DFT results

Within r2SCAN, AgNb13O33 [C2, monoclinic] is found to have a calculated band gap of 2.04 eV.
Li5V2N5 [C2/m] was studied in HSE06, where its calculated band gap equals 2.34 eV.